Calculated properties

1. amorphous In-Zn-O with In:Zn = 2:1, In atom (bonded to 5 O; 2.59 Å from the defect) at interstitial H (charge +1; as a hydroxyl; nearest metals Zn at 2.3 Å, In at 2.6 Å, In at 2.7 Å, In at 2.7 Å and In at 2.8 Å): r2SCAN meta-GGA (remark: not checked against measurements; a learned potential made the glass; the structure isn't a minimum in HSE06; without the cell's charged background, about 0.2 eV higher per unit of positive charge; with the core hole its sign may differ) initial-state In 1s binding-energy shift (relative to its element's mean in the defect-free film) 0.22 eV, initial-state In 1s binding-energy shift (relative to the same atom without the defect) 0.30 eV
2. amorphous In-Zn oxide (In:Zn = 1:2), In atom (bonded to 5 O; 3.65 Å from the defect) at an O vacancy holding one H (charge -1; as H on metal; the missing O was bonded to 3 Zn; nearest metals Zn at 1.7 Å, Zn at 1.7 Å, Zn at 2.8 Å, Zn at 3.1 Å and In at 3.1 Å): r2SCAN meta-GGA (remark: not checked against measurements; a learned potential made the glass; it may ionize in a larger cell; metals trap two of the electrons, and in HSE06 such forms are almost never as stable as charge +1; includes a lasting rearrangement of the glass; without the cell's charged background, about 0.2 eV higher per unit of positive charge; with the core hole its sign may differ) initial-state In 1s binding-energy shift (relative to its element's mean in the defect-free film) -0.21 eV, initial-state In 1s binding-energy shift (relative to the same atom without the defect) -0.14 eV
3. amorphous In-Ga-Zn oxide (In:Ga:Zn = 4:2:3), In atom (bonded to 5 O; 3.58 Å from the defect) at an O vacancy (charge 0; the missing O was bonded to 2 In and 2 Zn; nearest metals Zn at 1.8 Å, In at 1.9 Å, Zn at 2.1 Å, In at 2.4 Å and Ga at 3.4 Å): r2SCAN meta-GGA (remark: not checked against measurements; a learned potential made the glass; with the core hole its sign may differ) initial-state In 1s binding-energy shift (relative to its element's mean in the defect-free film) 0.16 eV, initial-state In 1s binding-energy shift (relative to the same atom without the defect) 0.04 eV
4. amorphous In-Ga-O with In:Ga = 3:1, In atom (bonded to 6 O; to 5 O without the defect; 2.40 Å from the defect) at interstitial H (charge -1; as a hydroxyl; nearest metals Ga at 2.4 Å, In at 2.4 Å, In at 2.5 Å, In at 2.7 Å and In at 3.5 Å): r2SCAN meta-GGA (remark: not checked against measurements; a learned potential made the glass; metals trap two of the electrons, and in HSE06 such forms are almost never as stable as charge +1; includes a lasting rearrangement of the glass; without the cell's charged background, about 0.2 eV higher per unit of positive charge; with the core hole its sign may differ) initial-state In 1s binding-energy shift (relative to its element's mean in the defect-free film) -0.16 eV, initial-state In 1s binding-energy shift (relative to the same atom without the defect) -0.44 eV
5. amorphous multicomponent oxide with In, Ga and Zn cations in a mole ratio of 2:1:3, In atom (bonded to 5 O; 3.67 Å from the defect) at interstitial H (charge -1; as H on metal; nearest metals In at 1.8 Å, Ga at 1.9 Å, Zn at 2.5 Å, Zn at 3.2 Å and In at 3.3 Å): r2SCAN meta-GGA (remark: not checked against measurements; a learned potential made the glass; usually not the lowest form at this charge; includes a lasting rearrangement of the glass; without the cell's charged background, about 0.2 eV higher per unit of positive charge; with the core hole its sign may differ) initial-state In 1s binding-energy shift (relative to its element's mean in the defect-free film) -0.47 eV, initial-state In 1s binding-energy shift (relative to the same atom without the defect) 0.02 eV
6. amorphous multicomponent oxide with In, Ga and Zn cations in a mole ratio of 10:1:1, In atom (bonded to 5 O; 3.57 Å from the defect) at interstitial H (charge +1; as a hydroxyl; nearest metals In at 2.5 Å, In at 2.6 Å, In at 2.6 Å, In at 2.8 Å and In at 3.1 Å): r2SCAN meta-GGA (remark: not checked against measurements; a learned potential made the glass; includes a lasting rearrangement of the glass; without the cell's charged background, about 0.2 eV higher per unit of positive charge; with the core hole its sign may differ) initial-state In 1s binding-energy shift (relative to its element's mean in the defect-free film) -0.10 eV, initial-state In 1s binding-energy shift (relative to the same atom without the defect) -0.07 eV
7. amorphous multicomponent oxide with In, Ga and Zn cations in a mole ratio of 4:1:1, In atom (bonded to 5 O and 1 H; to 6 O without the defect; 1.97 Å from the defect) at an O vacancy with one H 3.7 Å away (charge -1; as H on metal; the missing O was bonded to 4 In; the metals nearest to the vacant site are Ga at 1.7 Å, In at 1.7 Å, In at 1.8 Å, In at 3.2 Å and Zn at 3.6 Å): r2SCAN meta-GGA (remark: not checked against measurements; a learned potential made the glass; it may ionize in a larger cell; metals trap two of the electrons, and in HSE06 such forms are almost never as stable as charge +1; without the cell's charged background, about 0.2 eV higher per unit of positive charge; with the core hole its sign may differ) initial-state In 1s binding-energy shift (relative to its element's mean in the defect-free film) 0.21 eV, initial-state In 1s binding-energy shift (relative to the same atom without the defect) 0.07 eV
8. InGaZnO₄ quenched into the amorphous state at 3 K ps⁻¹, In atom (bonded to 4 O and 1 H; to 5 O without the defect; 1.94 Å from the defect) at interstitial H (charge -1; as H on metal; nearest metals Ga at 1.8 Å, In at 1.9 Å, Ga at 2.6 Å, In at 2.8 Å and Zn at 3.5 Å): r2SCAN meta-GGA (remark: not checked against measurements; a learned potential made the glass; usually not the lowest form at this charge; includes a lasting rearrangement of the glass; without the cell's charged background, about 0.2 eV higher per unit of positive charge; with the core hole its sign may differ) initial-state In 1s binding-energy shift (relative to its element's mean in the defect-free film) 0.05 eV, initial-state In 1s binding-energy shift (relative to the same atom without the defect) 0.07 eV
9. In₂O₃ in the amorphous state, In atom (bonded to 6 O; 3.39 Å from the defect) at an O vacancy with one H 3.3 Å away (charge -1; as H on metal; the missing O was bonded to 3 In; the metals nearest to the vacant site are In at 1.4 Å, In at 1.9 Å, In at 2.3 Å, In at 3.1 Å and In at 3.8 Å): r2SCAN meta-GGA (remark: not checked against measurements; a learned potential made the glass; metals trap two of the electrons, and in HSE06 such forms are almost never as stable as charge +1; without the cell's charged background, about 0.2 eV higher per unit of positive charge; with the core hole its sign may differ) initial-state In 1s binding-energy shift (relative to its element's mean in the defect-free film) -0.02 eV, initial-state In 1s binding-energy shift (relative to the same atom without the defect) 0.18 eV
10. amorphous In-Ga-O with In:Ga = 1:5, In atom (bonded to 6 O; to 5 O without the defect; 2.86 Å from the defect) at an O vacancy holding two H (charge +2; as one H on metal and a hydroxyl; the missing O was bonded to 1 In and 2 Ga; nearest metals Ga at 1.8 Å, Ga at 1.9 Å, In at 2.3 Å, Ga at 3.1 Å and Ga at 3.3 Å): r2SCAN meta-GGA (remark: not checked against measurements; a learned potential made the glass; without the cell's charged background, about 0.2 eV higher per unit of positive charge; with the core hole its sign may differ) initial-state In 1s binding-energy shift (relative to its element's mean in the defect-free film) -0.03 eV, initial-state In 1s binding-energy shift (relative to the same atom without the defect) -0.22 eV
11. amorphous In-Ga oxide (In:Ga = 2:1), In atom (bonded to 5 O; 3.62 Å from the defect) at an O vacancy with one H 4.1 Å away (charge -1; as H on metal; the missing O was bonded to 1 In and 2 Ga; the metals nearest to the vacant site are In at 1.6 Å, In at 1.6 Å, In at 2.9 Å, In at 3.2 Å and Ga at 3.5 Å): r2SCAN meta-GGA (remark: not checked against measurements; a learned potential made the glass; metals trap two of the electrons, and in HSE06 such forms are almost never as stable as charge +1; without the cell's charged background, about 0.2 eV higher per unit of positive charge; with the core hole its sign may differ) initial-state In 1s binding-energy shift (relative to its element's mean in the defect-free film) 0.01 eV, initial-state In 1s binding-energy shift (relative to the same atom without the defect) -0.14 eV
12. amorphous multicomponent oxide with In, Ga and Zn cations in a mole ratio of 5:1:6, In atom (bonded to 6 O; 3.68 Å from the defect) at an O vacancy holding two H (charge +2; as one H on metal and a hydroxyl; the missing O was bonded to 1 In and 2 Zn; nearest metals Zn at 1.9 Å, Zn at 2.0 Å, In at 2.2 Å, Zn at 2.7 Å and Zn at 3.1 Å): r2SCAN meta-GGA (remark: not checked against measurements; a learned potential made the glass; without the cell's charged background, about 0.2 eV higher per unit of positive charge; with the core hole its sign may differ) initial-state In 1s binding-energy shift (relative to its element's mean in the defect-free film) -0.17 eV, initial-state In 1s binding-energy shift (relative to the same atom without the defect) -0.05 eV
13. amorphous In-Ga-O with In:Ga = 1:2, In atom (with a share of the trapped electrons; neighbours O at 2.14, 2.18, 2.25 and 2.31 Å; nearest metal Ga at 2.71 Å; 1.82 Å from the defect) at an O vacancy (charge 0; the missing O was bonded to 1 In and 2 Ga; nearest metals Ga at 1.7 Å, In at 1.8 Å, Ga at 2.4 Å, Ga at 3.4 Å and Ga at 3.4 Å): r2SCAN meta-GGA (remark: not checked against measurements; a learned potential made the glass; it may ionize in a larger cell; with the core hole its sign may differ) initial-state In 1s binding-energy shift (relative to its element's mean in the defect-free film) -0.35 eV, initial-state In 1s binding-energy shift (relative to the same atom without the defect) -0.04 eV
14. amorphous multicomponent oxide with In, Ga and Zn cations in a mole ratio of 1:2:1, In atom (bonded to 6 O; 3.63 Å from the defect) at interstitial H (charge -1; as H on metal; nearest metals Zn at 1.6 Å, Ga at 1.8 Å, Ga at 2.6 Å, Ga at 3.2 Å and In at 3.2 Å): r2SCAN meta-GGA (remark: not checked against measurements; a learned potential made the glass; usually not the lowest form at this charge; includes a lasting rearrangement of the glass; without the cell's charged background, about 0.2 eV higher per unit of positive charge; with the core hole its sign may differ) initial-state In 1s binding-energy shift (relative to its element's mean in the defect-free film) -0.01 eV, initial-state In 1s binding-energy shift (relative to the same atom without the defect) 0.24 eV
15. amorphous multicomponent oxide with In, Ga and Zn cations in a mole ratio of 3:1:1, In atom (bonded to 6 O; 3.74 Å from the defect) at an O vacancy (charge +2; the missing O was bonded to 2 In and 1 Ga; nearest metals Ga at 2.1 Å, In at 2.2 Å, In at 2.3 Å, In at 3.1 Å and Zn at 3.4 Å): r2SCAN meta-GGA (remark: not checked against measurements; a learned potential made the glass; without the cell's charged background, about 0.2 eV higher per unit of positive charge; with the core hole its sign may differ) initial-state In 1s binding-energy shift (relative to its element's mean in the defect-free film) 0.09 eV, initial-state In 1s binding-energy shift (relative to the same atom without the defect) -0.09 eV
16. amorphous In-Ga-O with In:Ga = 1:1, In atom (neighbours O at 2.01, 2.07, 2.13, 2.15 and 2.30 Å; nearest metal Ga at 3.03 Å; 2.38 Å from the defect) at an O vacancy (charge +2; the missing O was bonded to 3 In and 1 Ga; nearest metals In at 2.4 Å, In at 2.5 Å, Ga at 2.7 Å, In at 2.7 Å and Ga at 3.2 Å): r2SCAN meta-GGA (remark: not checked against measurements; a learned potential made the glass; the structure isn't a minimum in HSE06; without the cell's charged background, about 0.2 eV higher per unit of positive charge; with the core hole its sign may differ) initial-state In 1s binding-energy shift (relative to its element's mean in the defect-free film) 0.25 eV, initial-state In 1s binding-energy shift (relative to the same atom without the defect) 0.64 eV